Simulation summary

ScPdZnAl (F-43m, No. 216) was studied in GGA-PBE, where its near-Fermi-level density of states (DOS, window half-width ≈ 0.2 eV) equals 0.429 states/eV per atom, its Fermi-surface average of v_F equals 5.342 10⁵ m/s, its Hill-averaged shear modulus G_H equals 34.06 GPa, its Young's modulus (Voigt–Reuss–Hill average) equals 92.52 GPa, its elastic stiffness constant C11 equals 129.3 GPa and its elastic stiffness constant C12 equals 98.52 GPa. Within GFN1-xTB (tight binding), ordered In0.375Ga0.125Al0.5P0.75As0.25 (Cm, No. 8) is found to have a v_t (polycrystal) of 2.670 km s⁻¹ and a Debye temperature from elastic wave velocities of 312.4 K. Within r²SCAN, diindium trioxide (In2O3) (P2_1/m, No. 11) is found to have a density ρ of 7.571 g/cm³, a mean nearest-neighbor separation of 2.163 Å, a lattice constant a of 8.833 Å, a cell length b of 3.236 Å, a c of 8.945 Å and a cell angle beta (conventional cell) of 107.7 deg. Experimentally, In2O3 (bcc, Ia-3) has a density of 7.18 g/cm³. Ga substituting for Al (next to 1 As and 3 P) in Al2PAs (Cm) (under -3.6% of biaxial strain in the (11-20) plane ({110} on the underlying cubic axes), 1 in 18) was studied in GGA-PBEsol, where its substitution energy E_sub equals 0.34 eV. Within rSCAN, the (0001) surface of NbCo3 (P63/mmc) (6.2 Å film) is found to have a near-Fermi-level density of states (DOS, window half-width ≈ 0.2 eV) of 1.652 states/eV per atom. CoPd2Ni (110) (Pmm2, No. 25) (8.5 Å thick film) was studied in GGA-PBEsol, where its near-Fermi-level density of states (DOS, window half-width ≈ 0.2 eV) equals 1.190 states/eV per atom, its spin polarization around the Fermi energy equals -71.97 % and its largest atomic spin magnetic moment equals 2.029 Bohr magnetons. ordered Sn0.25Ge0.25Si0.5O2 (P1, No. 1) was studied in GGA-PBE, where its electron effective mass equals 0.77 m₀. Within PBE+D3, ordered Sn0.5Ge0.5O2 (010) (Cmmm, No. 65) (13.3 Å thick film) is found to have a conduction band minimum below the vacuum level of 6.59 eV. VNbO4 (Cmmm, No. 65) was studied in GGA-PBEsol, where its net spin moment equals 0.31 μB/atom. Within GGA-PBE, the (100) surface of Si3C2Ge (I-4m2) (4.9 Å film) is found to have a work function φ of 4.95 eV. Within PET-OMat-S (machine-learned potential), Ta2VC3 (110) (I4/mmm, No. 139) (4.4 Å thick film) is found to have a surface formation energy of 1.41 J/m². Within GGA-PBEsol, SnGe5N8 (I-4) is found to have a v_L (polycrystal) of 6.839 km s⁻¹, a v_t (polycrystal) of 3.743 km s⁻¹ and a Debye temperature from elastic wave velocities of 544.6 K. WGeSi (100) (Cmmm, No. 65) (7.0 Å thick film) was studied in MACE-MPA-0 (machine-learned potential), where its surface formation energy equals 1.50 J/m². F_i× in calcium gallium sulfide (CaGa2S4) (Cccm, No. 66) (28-atom supercell, referenced to the pure elements) was studied in GGA-PBEsol, where its formation energy equals -0.90 eV. Within GGA-PBE, a sheet of Ga2SeS (P-3m1) (2 layers) is found to have a theoretical energy band gap of 1.78 eV. Within HSE03, Ti2N2S (Cmc2_1, No. 36) is found to have a theoretical energy band gap of 1.94 eV. WRu (11-20) (R-3m, No. 166) (4.1 Å thick film) was studied in GGA-PBEsol, where its surface formation energy equals 3.06 J/m². Sn3PbC2Ge2 (R3m) was studied in PET-MAD-S 1.6 (machine-learned potential) (remark: doubtful: the cell and its end members may not have kept one structure), where its energy of mixing ΔE_mix (reference states: Pb2CGe and Sn2CGe, both in space group R3m) equals 22.17 meV/atom. A 2D form of ordered WS1.5Se0.5 (P2/m, No. 10) (1 layer thick) was studied in PBE0@PBE (remark: doubtful), where its ionization potential equals 6.34 eV. GeSc2SeTe3 (010) (Imm2, No. 44) (8.6 Å thick film) was studied in HSEsol, where its conduction band minimum below the vacuum level equals 3.92 eV. Within GGA-PBE, KAgAlF5 (Pmmm) (remark: doubtful) is found to have a directional harmonic mean hole mass ⟨1/m_h*⟩⁻¹ of 5.046 m₀. Within GGA-PBEsol, Zn5CdS6 (P31m) (remark: doubtful: it includes the strain energy of another functional's geometry) is found to have an energy of mixing ΔE_mix (reference states: CdS and ZnS, both in space group P63mc) of 5.495 meV/atom. Pt substituting for Pd in L10 ZnPd (P4/mmm) (1 in 16) was studied in GGA-PBE, where its substitution energy E_sub equals -0.04 eV. Within r²SCAN, Al substituting for Sn (4-fold site) in Sn2Si4C5Ge (Pm) (1 in 4) is found to have a near-Fermi-level density of states (DOS, window half-width ≈ 0.4 eV) of 0.072 states/eV per atom. Within PW91, TiIrO4 (010) (P2_1/c, No. 14) (4.6 Å thick film) is found to have a near-Fermi-level density of states (DOS, window half-width ≈ 0.2 eV) of 0.810 states/eV per atom. Within SCAN, Ag_Pb× in Ag5Pb2O6 (P-31m, No. 162) (26-atom supercell) is found to have a near-Fermi-level density of states (DOS, window half-width ≈ 0.4 eV) of 0.189 states/eV per atom. Within SevenNet-0 (machine-learned potential), CaSnGeO5 (C2/c) is found to have an average volume per atom of 13.4 Å^3/atom. Within PET-OMat-S (machine-learned potential), Zn_Ga in GaBP2 (R3m, No. 160) (biaxial ε_∥ = +1% in (0001) ({111} in cubic indices), 1/7 substitution) is found to have a substitution energy E_sub of 0.52 eV. Al_Si (site 1 of 5) in SnSi5C6 (P3m1, No. 156) (1/15 substitution) was studied in GGA-PBE, where its substitution energy E_sub equals 0.98 eV. Cs2AgAuO2 (Fmmm, No. 69) was studied in PBE+D3(BJ), where its formation energy per atom equals -0.89 eV per atom. Cd3F2Cl4 (I4/mmm, No. 139) was studied in GGA-PBEsol, where its directional harmonic mean hole mass ⟨1/m_h*⟩⁻¹ equals 0.805 m₀ and its frequency of the highest optical mode at Γ in the computed cell equals 486.6 1/cm. Within HSEsol, the (11-20) surface of SnSi5 (P3m1) (6.0 Å film, hydrogen-capped) is found to have an ionization potential of 5.28 eV.